Computed values

formula, case, functional, remark, result
H/Si(001)-(2×1) with ε∥ = −1.5%, "neutral Te atom on Si's site, periodic surface cell, 2.29 nm²", HSE06-D3(BJ)//r2SCAN+rVV10, r2SCAN+rVV10 missed its lab check; its electronic state is in doubt, "layer-9-to-top-layer segregation energy, negative values favour segregation -0.97 eV; layer-9-to-layer-2 segregation energy, negative values favour segregation -0.35 eV; E(layer 3, between dimer rows) − E(layer 9) 0.07 eV; segregation energy from layer 9 to layer 4 (between dimer rows), negative if favorable -0.04 eV; segregation energy from layer 9 to layer 4 (beneath a dimer row), negative if favorable 0.20 eV; ΔE(9→6), negative when favorable 0.01 eV"
adsorbate-free Ge(001)-(2×1) strained biaxially by −3.0% in the surface plane, "neutral N atom on Ge's site, periodic surface cell, 1.20 nm²", rev-vdW-DF2//r2SCAN+rVV10, r2SCAN+rVV10 missed its lab check; may include the trapping of the dopant's carrier, "layer-9-to-top-layer segregation energy, negative values favour segregation -1.79 eV; segregation energy from layer 9 to layer 4 (between dimer rows), negative if favorable 0.00 eV; segregation energy from layer 9 to layer 4 (beneath a dimer row), negative if favorable -0.75 eV; ΔE(9→6), negative when favorable -0.12 eV"